Simulation summary

Formula  Symmetry  Case  Theory  Result
In5Ga3Te4Se4  Cm  sheet, 2 layers  HSE12s  mean electron effective mass 0.29 m_e
MgCN2 (magnesium cyanamide)  R-3m  tellurium on the magnesium site, substitution level 1/8  DFT-PBEsol  substitution energy 6.62 eV